a-HfO2 with an OH site density of 6.7 sites/nm², H2O adsorbed on a full inhibitor layer of octylphosphonic acid (bound by OctPO3H2 + OH* → PC8H17O3* + H* + H2O; 5.0 per nm²), 1.19 nm² cell
functional: r²SCAN+rVV10
remark: one patch of a glass that a learned potential made
shortest distance from the molecule's H to the surface's O: 1.87 Å
q_Bader of the adsorbed molecule: -0.02 e

bare Ru(0001), dimethylbis(methylcyclopentadienyl)hafnium adsorbed, 1.57 nm² cell
functional: transition-state theory on rev-vdW-DF2//r²SCAN+rVV10
remark: this method missed its lab check on desorption; the adsorbed molecule has a nearly broken bond
Arrhenius E_a for molecular desorption at 250 °C: 2.61 eV
lg(k_des/s⁻¹), molecular desorption, T = 150 °C: -11.4
lg(k_des/s⁻¹), molecular desorption, T = 250 °C: -5.4
lg(k_des/s⁻¹), molecular desorption, T = 350 °C: -1.4
lg(k_des/s⁻¹), molecular desorption, T = 450 °C: 1.5